DFT results

Crystal; Symmetry; Method; Ni spin moment [μB]; experimental value
trinickel tetrasulfide; Fd-3m, no. 227; optB86b-vdW; 0.00; -
millerite (NiS); R3m; PBE+U; 1.47; NiS (NiAs type, P63/mmc): ordered moment 1.7 μB (for Ni, low-temperature phase, approximate)